First-principles data

1. amorphous InGaO_x (In/Ga = 3/1), O atom (bonded to 3 In and 1 Ga at 2.05 to 2.24 Å), quenched structure 5, no defects: r²SCAN with semicore states (remark: such values missed their lab check; a learned potential made the glass) nuclear quadrupole coupling constant C_Q of ¹⁷O 1.49 MHz